DFT results

Task: estimate the optB88-vdW//rev-vdW-DF2 result for the reaction Al(N(CH3)2)(EtCp)* → Al(EtCp)* + N(CH3)2* on Al/Ni-terminated NiAl(110) (remark: the same calculation in rev-vdW-DF2 missed its lab check).
Answer: forward barrier E_a,fwd, referenced to the adsorbed reactant 0.70 eV

Q: What does RPBE//rev-vdW-DF2 give for the reaction Si(CH3)2(N(CH3)2)* → N(CH3)2* + Si(CH3)2* on W(110)?
A: The forward barrier E_a,fwd, referenced to the adsorbed reactant is 0.62 eV.

Task: estimate the r²SCAN+rVV10//rev-vdW-DF2 result for the decomposition of surface-bound C2H6 to 2 surface-bound CH3 fragments on the Mo(111) facet (remark: the same calculation in rev-vdW-DF2 missed its lab check).
Answer: forward barrier E_a,fwd, referenced to the adsorbed reactant 2.00 eV and E_TS − E(gas-phase reactant) 1.59 eV

Q: What does rev-vdW-DF2 give for the reaction RuO(PhEt)* → Ru(PhEt)* + O* on Ru(0001) (PhEt: ethylbenzene) (remark: this method missed its lab check)?
A: The forward barrier E_a,fwd, referenced to the adsorbed reactant is 0.15 eV.